DFT results

WC predicts that ordered Hf₀.₅Ti₀.₅GeSi [No. 5] ((001)-plane biaxial strain: -1.2%) has a density of states within about 0.2 eV of the Fermi level of 0.335 states/eV per atom.
PBEsol predicts that TiVSi₄ [No. 38] (uniaxially strained by +3% along [001], zero transverse strain) has a density of states within about 0.2 eV of the Fermi level of 0.552 states/eV per atom.
LDA predicts that VSnHfSe₆ [No. 156] (using the VSnPtSe₆ cell parameters) has a density of states within about 0.2 eV of the Fermi level of 0.377 states/eV per atom, a spin polarisation near the Fermi level of 67.63 % and a largest spin moment on one atom of 1.264 μB.
r2SCAN gives TiSn₂Se₆ [No. 148] a density of states within about 0.2 eV of the Fermi level of 0.304 states/eV per atom.